Computed values

[LC-ωPBE-D3(BJ)/SMD//B3LYP-D4 with no outer waters] aqueous conversion of [Hg(NH3)2(H2O)3]²⁺ (trigonal bipyramidal, singlet) to [Hg(NH3)2(H2O)]²⁺ (T-shaped, singlet), equation balanced using liquid H2O (remark: not checked against measurements): standard Gibbs energy change at 25 °C = -12.2 kJ/mol